DFT results

compound & space group & functional & result \\
\hline
Ca2Pd6P (calcium palladium phosphide) & R-3m & DFT-r2SCAN & volume 17.3 Å³ per atom \\
Y4SeS3 & P63/mmc & DFT-r2SCAN & states at the Fermi level 0.36 per eV per atom \\
ZnIn2Se2S2 & C2 & r2SCAN with spin–orbit coupling & valence split off energy 0.23 eV; valence spin splitting 0.00 meV; valence spin splitting coefficient α 0.09 eV Å; conduction spin splitting 0.00 meV; conduction spin splitting coefficient α 0.11 eV Å \\
Ba-Hg-In compound Ba4Hg3In & I4/mmm & DFT-r2SCAN & states at the Fermi level per eV per atom of its element (Ba 5d) 0.73; states at the Fermi level per eV per atom of its element (Hg 5d) 0.013; states at the Fermi level per eV per atom of its element (In 5s) 0.043; states at the Fermi level per eV per atom of its element (In 5p) 1.20 \\
Ti-Bi compound Ti3Bi & Pm-3n & DFT-r2SCAN & mean Bader charge (Ti) 0.54 e; mean Bader charge (Bi) -1.63 e \\
K2InNpBr8 (potassium indium neptunium bromide) & P2/m & r2SCAN+rVV10 & energy of formation -1.58 eV per atom \\
MnPt6Ge (manganese platinum germanide) & P4/mmm & DFT-r2SCAN & energy of formation -0.37 eV per atom \\
Ca-Pd-Au-Sn compound Ca2Pd3AuSn4 & P-4m2 & DFT-r2SCAN & wavelength (dip in reflectance) 400 nm; reflectance (dip in reflectance) 33 % \\
CsHgF4 (cesium mercury fluoride) & C2/c & DFT-r2SCAN & electron mass (along c) 3.3 m_e; electron mass (along b) 5.4 m_e \\
KEuP4O12 & P21 & DFT-r2SCAN & mean Bader basin volume (K) 19.9 Å³; mean Bader basin volume (Eu) 14.7 Å³; mean Bader basin volume (P) 2.9 Å³; mean Bader basin volume (O) 16.3 Å³ \\
Sr-Sc-Bi compound SrScBi3 & Pbcm & r2SCAN+rVV10 & states at Fermi level with spin-orbit coupling 0.47 per eV per atom \\
V-Rh-Ga compound VRhGa2 & P4/mmm & DFT-r2SCAN & mean Bader basin volume (V) 12.4 Å³; mean Bader basin volume (Rh) 16.6 Å³; mean Bader basin volume (Ga) 13.7 Å³ \\